DFT results

Q: What does PET-MAD scaled to r2SCAN, in a cluster expansion on structures that the potential relaxed and DFT didn't give for hexagonal ordered Mg₀.₇₅Cd₀.₂₅ (P6₃/mmc, hexagonal)?
A: The disordering temperature T_dis (DFT-scaled MLIP-CE) is 530 K, the temperature at which the structure becomes fully disordered in a machine-learning potential's cluster expansion, rescaled to DFT is 540 K, the degree of antisite disorder at T = 1000 K from an ML-potential cluster expansion rescaled to DFT is 75 % and the E_ord (MLIP-CE, scaled to DFT) is 32 meV atom⁻¹.